Relaxed structures from a DFT study of the etch step *GaCl + *O + HCl(g) → *GaCl-Cl + *O-H (HCl splitting its H-Cl bond; once the site has reacted with 1 HCl) on bare amorphous InGaZnO4

They can include metastable forms, forms that only their symmetry keeps from distorting, and reference structures, such as a clean host or a free molecule. Many lattices were held, and may come from another functional. Learned potentials proposed many of the starting structures, and made any amorphous part.

A slab (2 Cl, 12 Ga, 8 H, 12 In, 51 O and 12 Zn atoms), relaxed in r2SCAN+rVV10 with the first 49 atoms held:
97
Lattice="10.829 0 0 0.3179 10.7511 0 0 0 27.5" pbc="T T F"
H 6.159 1.301 6.038
H 9.985 6.903 6
O 6.706 1.677 6.732
H 1.831 8.44 6.737
O 10.09 6.826 6.95
O 8.868 9.608 7.05
H 6.772 5.285 7.134
O 2.513 8.651 7.381
H 3.297 10.146 7.561
Zn 3.717 7.121 7.902
Zn 6.086 3.032 8.03
O 6.423 4.947 7.963
O 2.601 5.678 8.016
In 7.698 0.346 8.124
Zn 0.766 6.134 8.088
Ga 9.493 8.29 8.071
O 3.888 10.652 8.162
O 5.386 7.717 8.442
O 4.489 2.702 9.114
O 0.259 7.92 9.051
O 1.716 3.176 9.243
Zn 1.709 9.127 9.236
Ga 4.83 9.322 9.173
O 7.258 2.042 9.269
In 2.622 1.39 9.402
H 9.552 5.044 9.396
O 10.501 5.272 9.447
O 6.345 10.305 9.376
O 8.415 7.617 9.45
In 3.377 4.463 9.578
In 6.727 6.307 9.645
O 9.246 10.389 9.787
O 0.994 0.127 9.881
O 3.435 8.629 10.243
In 5.629 1.426 10.6
O 8.09 4.944 10.619
O 4.987 5.459 10.582
Ga 10.218 0.599 10.681
O 9.913 2.411 10.734
Zn 8.079 2.971 10.749
In 10.23 7.105 10.838
In 7.68 9.351 10.783
In 0.573 3.853 10.89
O 3.678 0.929 11.12
O 2.184 5.177 11.183
Zn 4.381 7.154 11.381
O 6.287 7.765 11.385
O 6.467 2.804 11.964
Zn 2.419 8.977 11.968
O 0.56 8.491 11.882
O 6.573 0.08 11.974
O 10.433 5.549 12.216
Zn 5.719 4.59 12.31
Ga 8.69 5.01 12.439
O 8.754 8.319 12.376
O 1.538 2.637 12.504
O 9.95 0.355 12.554
Ga 2.901 1.328 12.768
O 3.126 7.248 12.877
Ga 10.239 9.311 13.047
O 2.51 10.435 13.14
In 2.326 5.258 13.224
O 7.17 5.72 13.188
Ga 7.071 7.608 13.212
O 9.042 3.41 13.313
In 6.349 1.25 13.591
O 4.261 4.55 13.592
In 10.728 2.052 13.697
O 4.31 1.703 13.91
O 5.657 8.428 14.167
Zn 3.842 7.924 14.542
O 6.536 2.922 14.929
Ga 4.695 3.316 14.891
O 1.239 4.584 14.863
O 10.587 9.47 14.867
Ga 8.296 3.32 15.037
O 7.945 7.774 14.986
Zn 2.089 10.396 15.022
O 1.371 1.448 15.142
O 7.512 10.728 15.056
Zn 9.062 0.075 15.4
O 9.43 1.911 15.424
O 2.485 8.691 15.653
Zn 0.792 8.039 15.809
H 6.627 0.027 15.853
O 8.949 4.802 15.923
Ga 6.315 8.148 15.94
Ga 8.679 6.618 16.155
Ga 10.848 4.938 16.253
Cl 4.787 6.433 16.273
In 2.026 2.978 16.359
O 3.979 3.229 16.517
O 10.502 6.766 16.501
Cl 5.602 9.826 17.167
O 7.505 7.279 17.434
O 0.612 3.826 17.508
H 7.061 6.708 18.07
